We ran optB88-vdW//rev-vdW-DF2 on the reaction Ti(N(CH3)2)2Cl2* → Ti(N(CH3)2)Cl2* + N(CH3)2* on Si-terminated C54-TiSi2(111) precovered with 5.1 I per nm² (supercell area of 1.36 nm²) (remark: the same calculation in rev-vdW-DF2 missed its lab check on clean surfaces' barriers; the surface itself rearranges; any barrier to entering the layer is left out; only an estimate, as no saddle converged) and found that its transition-state energy referenced to the vapor-phase reactant is 0.06 eV.

We ran RPBE//rev-vdW-DF2 on the surface reaction SiH3N(CH3)2* → SiH2N(CH3)2* + H* over CoSi(100) (Co/Si termination) at a Me-amd coverage of 3.2 per nm² (1.56 nm² cell, Me-amd: N,N'-dimethylacetamidinate) (remark: the layer has a lower arrangement that the search missed; the clean surface's cell may differ in width) and found that its ΔE_a,app (covered − clean), with gas-phase reference states is 2.31 eV.

We ran r2SCAN+rVV10 on the AlN(0001) surface precovered with 3/4 ML NH2 and 1/4 ML NH3 atop Al, with 6.0 HCl per nm² then adsorbed (1.00 nm² supercell) (remark: the polar slab has an unscreened field) and found that its initial-state mean Bader charge of the surface nitrogen atoms that go on to bond 1 added H is -1.52 e and its mean Bader charge of surface N bonded to 1 added H, after modification is -1.44 e.

We ran r2SCAN on Cl_O in amorphous Ga-Zn oxide (Ga:Zn = 5:1) (Ga–O bond distances of 1.79, 1.88 and 1.91 Å at this oxygen site before the defect is introduced) (remark: a learned potential made the glass; not checked against measurements; one site in one model) and found that its O vacancy filling energy relative to ½Cl2 (q = 0 empty, q = +1 filled, E_F at the CBM, negative if exothermic) is -0.26 eV.

We ran RPBE on rescaled rev-vdW-DF2 geometries on F diffusion toward the bulk at the Rh(110) surface (F at 1.6 at./nm², from its strongest binding site on the surface to its strongest within 2.15 Å below it) (remark: not checked against measurements; the saddle leads to a state with a displaced host atom) and found that its effective barrier for the overall process, ZPE not included is 4.57 eV.

We ran r2SCAN+rVV10 on the reaction WF6 → WF5* + F* (dissociative adsorption) on unpassivated Re(0001) surface (1.05 nm² supercell) (remark: this method missed its lab check on barriers; a barrierless path may exist; a higher saddle may lie on the way; the saddle covers only a later part of the step; the saddle covers only part of the step) and found that its reverse barrier height E_b,rev is 0.47 eV.

When the aqueous cleavage of the Al-Sb bond of Al(OH)2(H2O)-SbH2 (a cluster model of AlSb) by acid hydrolysis with H3O⁺ (3 further explicit waters, etchant at 1 mol/L, hydrolysis) is calculated with LC-ωPBE-D3(BJ)/SMD//B3LYP-D4 (remark: this method missed its lab check; includes the metal's uptake of water; the metal may hold too few waters), the relative free energy of transition state 1 from the separated reactants, Al–Sb dissociation, 25 °C is 26.6 kJ/mol, the ΔG_INT relative to infinitely separated reactants (bond cleaved, no new group besides water bound to the metal), 25 °C is -7.7 kJ/mol, the Gibbs free energy of the second transition state (H transfer) relative to the separated reactants at 25 °C is -1.9 kJ/mol and the Gibbs free energy change from the separated reactants to the product complex at 25 °C is -74.4 kJ/mol.

When the carbon-vacancy pair (C_Si–V_O) in α-quartz SiO2 (total magnetic moment 0 μB for q = +2 and 1 μB for q = +1, metastable configuration at q = +2) is calculated with r2SCAN (remark: one charge is never the lowest (negative U)), the ΔQ in the one-dimensional configuration coordinate diagram (+2/+1) is 3.63 amu^½ Å and the largest single-atom relaxation between charge states +2 and +1 is 0.62 Å.

When H2PO4⁻ attack on a MoO2(OH)-OMoO2OH cluster representing MoO3 with Mo–O bond rupture in aqueous medium (microsolvated by 3 extra waters, 1 mol/L etchant, metal binds the entering ligand first) is calculated with PBE0-D3(BJ)/SMD//B3LYP-D4 (remark: this method missed its lab check; the change with temperature is unreliable; the metal has fewer neighbors than in many solids, so may react far more easily than its film; the metal may hold too few waters; ωB97M-V's barriers on metals are below measured ones; forms with a further bridge, which can be much lower, were left out), the log10 of the Eyring rate constant per bond (s⁻¹) at 80 °C and 1 M etchant is 6.7 and the log10 of the Eyring rate constant per bond (s⁻¹) at 160 °C and 1 M etchant is 7.8.

When a shorted capacitor of wurtzite Al0.67Sc0.33N (0001) between Pt(111) electrodes (8 cation planes thick, ordered alloy with zigzag chains of the rarer cation, fcc Pt strained to fit the film, abrupt single-domain model, with Ga in place of all the outermost cations at its top interface, polarized away from the top interface) is calculated with r2SCAN+rVV10 (remark: not checked against measurements), the P_⊥(mid-film)/P_⊥(bulk) is 103 %.

We ran HSE06 on B on C's site next to P on C's site in 4H-SiC [P63mc] (4H polytype, charge +1, spin 1/2, on the quasi-cubic site of C and the quasi-cubic site of C, about C1 symmetry, nucleus: Si with 4 C at 1.88 to 1.90 Å, 4.76 Å from the atom with the most spin) (remark: the isotropic part lacks core polarization) and found that its isotropic hyperfine constant a(²⁹Si) is -6.02 MHz and its ²⁹Si anisotropic HFCC A_aniso (A∥ = A_iso + 2A_aniso) is -3.11 MHz.

When loss of one Br atom from adsorbed SiHBr to the surface, forming SiH* and Br*, on Si-terminated Mo5Si3(110) is calculated with rev-vdW-DF2 (remark: not checked against measurements), the ΔE_r (each adsorbed species calculated separately) is -0.49 eV.